When a (010) slab of Hg3 S4 Zn1 in Cm (10.1-Å-thick slab) is calculated with HSE, the mean NN distance is 2.416 angstrom, the separation of the film's two opposite outermost atomic planes is 8.652 angstrom and the closest atom–atom distance is 2.276 angstrom.
We ran r²SCAN on the (010) surface of MoRhP in Pnma (7.8 Å film) and found that its mean NN distance is 2.353 angstrom, its separation of the film's two opposite outermost atomic planes is 5.845 angstrom and its closest atom–atom distance is 2.338 angstrom.
When a (110) slab of P1 S3 Tl1 in Immm (15.4-Å-thick slab) is calculated with HSE, the mean NN distance is 2.263 angstrom, the separation of the film's two opposite outermost atomic planes is 13.39 angstrom and the closest atom–atom distance is 1.968 angstrom.
When a (010) slab of Ni2 Pt1 in C2/m (5.5-Å-thick slab) is calculated with GGA-PBEsol, the mean NN distance is 2.499 angstrom, the separation of the film's two opposite outermost atomic planes is 3.678 angstrom and the closest atom–atom distance is 2.482 angstrom.
When a (100) film of Co3Pt2Ni4 (about 11 Å thick (on the ordered crystal's own axes), with Ru for the outermost Ni) is calculated with GGA-PBEsol, the mean NN distance is 2.460 angstrom, the out-of-plane distance between the outermost atoms is 10.20 angstrom and the distance from a substituent to the closest unsubstituted atom of the slab is 2.501 angstrom.
When a (101) slab of Pd1 S1 in P4₂/mmc (9.1-Å-thick slab) is calculated with r²SCAN, the mean NN distance is 2.285 angstrom, the separation of the film's two opposite outermost atomic planes is 7.429 angstrom and the closest atom–atom distance is 2.241 angstrom.
We ran r²SCAN on a (100) slab of B1 Co2 Sc1 Si1 in I4mm (7.2-Å-thick slab) and found that its mean NN distance is 2.139 angstrom, its separation of the film's two opposite outermost atomic planes is 5.711 angstrom and its closest atom–atom distance is 1.934 angstrom.
When a (010) slab of Co2 Ge4 Hf3 in C2/m (7.9-Å-thick slab) is calculated with GGA-PBEsol, the mean NN distance is 2.434 angstrom, the separation of the film's two opposite outermost atomic planes is 6.378 angstrom and the closest atom–atom distance is 2.248 angstrom.
When a (10-10) slab of In2 S3 in R-3c (5.7-Å-thick slab) is calculated with HSE, the mean NN distance is 2.420 angstrom, the separation of the film's two opposite outermost atomic planes is 6.148 angstrom and the closest atom–atom distance is 2.379 angstrom.
When a (010) slab of Hf1 Mg2 N6 Zr3 in C2/m (14.3-Å-thick slab) is calculated with r²SCAN, the mean NN distance is 2.179 angstrom, the separation of the film's two opposite outermost atomic planes is 12.64 angstrom and the closest atom–atom distance is 2.104 angstrom.
We ran GGA-PBEsol on a (001) film of Sr2Sn (about 10 Å thick, with Eu for the outermost Sr) and found that its mean NN distance is 3.287 angstrom, its out-of-plane distance between the outermost atoms is 8.062 angstrom and its distance from a substituent to the closest unsubstituted atom of the slab is 3.236 angstrom.
When a (100) slab of Fr1 Ga1 P1 in Immm (5.8-Å-thick slab) is calculated with r²SCAN, the mean NN distance is 2.695 angstrom, the separation of the film's two opposite outermost atomic planes is 4.856 angstrom and the closest atom–atom distance is 2.168 angstrom.
When a (101) slab of Al1 Fr1 Ge1 in P4/nmm (7.9-Å-thick slab) is calculated with r²SCAN, the mean NN distance is 2.888 angstrom, the separation of the film's two opposite outermost atomic planes is 8.656 angstrom and the closest atom–atom distance is 2.480 angstrom.
We ran r²SCAN on a (001) slab of Ni1 Pt1 Zn3 in C2/c (8.6-Å-thick slab) and found that its mean NN distance is 2.540 angstrom, its separation of the film's two opposite outermost atomic planes is 6.801 angstrom and its closest atom–atom distance is 2.461 angstrom.
We ran r²SCAN on a (010) slab of In2 Sc3 Se6 in C2/m (17.3-Å-thick slab) and found that its mean NN distance is 2.704 angstrom, its separation of the film's two opposite outermost atomic planes is 16.11 angstrom and its closest atom–atom distance is 2.533 angstrom.
We ran HSE on a (100) slab of Al4 Ga1 N5 in I-4 (7.0-Å-thick slab) and found that its mean NN distance is 1.847 angstrom, its separation of the film's two opposite outermost atomic planes is 6.516 angstrom and its closest atom–atom distance is 1.814 angstrom.
When a (110) thin film of Cr3 W1 (thickness ≈ 8 Å, Fe substituted for the outermost Cr) is calculated with GGA-PBEsol, the mean NN distance is 2.449 angstrom, the out-of-plane distance between the outermost atoms is 6.119 angstrom and the distance from a substituent to the closest unsubstituted atom of the slab is 2.414 angstrom.
We ran GGA-PBEsol on a (0001) slab of Fe1 Rh4 Si2 in R-3m (13.3-Å-thick slab) and found that its mean NN distance is 2.425 angstrom, its separation of the film's two opposite outermost atomic planes is 11.43 angstrom and its closest atom–atom distance is 2.394 angstrom.
We ran r²SCAN on a (10-10) slab of Ca3 Ge2 In3 Ir1 in P-62m (19.0-Å-thick slab) and found that its mean NN distance is 2.877 angstrom, its separation of the film's two opposite outermost atomic planes is 17.84 angstrom and its closest atom–atom distance is 2.774 angstrom.
We ran r²SCAN on the (001) surface of Ca6Pt5Au in Immm (14.7 Å film) and found that its mean NN distance is 2.940 angstrom, its separation of the film's two opposite outermost atomic planes is 12.59 angstrom and its closest atom–atom distance is 2.869 angstrom.
We ran r²SCAN on a (100) slab of Cu1 Ge2 Hf2 in C2/m (8.9-Å-thick slab) and found that its mean NN distance is 2.569 angstrom, its separation of the film's two opposite outermost atomic planes is 8.129 angstrom and its closest atom–atom distance is 2.388 angstrom.
We ran HSE on the (100) surface of Hg2ZnTe3 in I-4m2 (4.5 Å film) and found that its mean NN distance is 2.675 angstrom, its separation of the film's two opposite outermost atomic planes is 2.829 angstrom and its closest atom–atom distance is 2.582 angstrom.
When a (001) slab of Ba1 Ca2 Sn1 in Cmcm (18.0-Å-thick slab) is calculated with r²SCAN, the mean NN distance is 3.379 angstrom, the separation of the film's two opposite outermost atomic planes is 17.09 angstrom and the closest atom–atom distance is 3.191 angstrom.
We ran r2SCAN+D3(BJ) on a sheet of In2SeS in P63mc (1 layer) and found that its mean NN distance is 2.583 angstrom, its out-of-plane distance between the outermost atoms is 5.232 angstrom and its unit-cell edge length a is 3.940 angstrom.
When the (110) surface of TiB in Pnma (5.4 Å film) is calculated with r²SCAN, the mean NN distance is 1.983 angstrom, the separation of the film's two opposite outermost atomic planes is 4.823 angstrom and the closest atom–atom distance is 1.711 angstrom.
When a (010) slab of C6 Nb5 Ti1 in C2/m (9.4-Å-thick slab) is calculated with r²SCAN, the mean NN distance is 2.155 angstrom, the separation of the film's two opposite outermost atomic planes is 7.821 angstrom and the closest atom–atom distance is 2.087 angstrom.
We ran r²SCAN on a (100) slab of Au2 Ba1 Sb1 Sn1 in I-4m2 (7.1-Å-thick slab) and found that its mean NN distance is 2.929 angstrom, its separation of the film's two opposite outermost atomic planes is 5.246 angstrom and its closest atom–atom distance is 2.731 angstrom.
We ran HSE on a (100) slab of Br5 Cs1 Mg1 Rb2 in Immm (7.9-Å-thick slab) and found that its mean NN distance is 2.923 angstrom, its separation of the film's two opposite outermost atomic planes is 5.404 angstrom and its closest atom–atom distance is 2.558 angstrom.
When a (100) slab of Al5 Cu2 Ni3 in Cmmm (8.1-Å-thick slab) is calculated with r²SCAN, the mean NN distance is 2.459 angstrom, the separation of the film's two opposite outermost atomic planes is 6.386 angstrom and the closest atom–atom distance is 2.395 angstrom.
When a (100) slab of Pd3 Pt4 Sb1 in I4/mmm (9.9-Å-thick slab) is calculated with r²SCAN, the mean NN distance is 2.735 angstrom, the separation of the film's two opposite outermost atomic planes is 8.299 angstrom and the closest atom–atom distance is 2.660 angstrom.
We ran r²SCAN on a (110) slab of Au1 Ni1 Ti2 in P4mm (6.7-Å-thick slab) and found that its mean NN distance is 2.520 angstrom, its separation of the film's two opposite outermost atomic planes is 4.589 angstrom and its closest atom–atom distance is 2.351 angstrom.
When a (100) thin film of Ir1 Si2 Y2 (slab thickness of about 13 Å, indexed in the ordered cell, Y atoms nearest the surface replaced with La) is calculated with GGA-PBEsol, the mean NN distance is 2.648 angstrom, the out-of-plane distance between the outermost atoms is 12.22 angstrom and the distance from a substituent to the closest unsubstituted atom of the slab is 3.008 angstrom.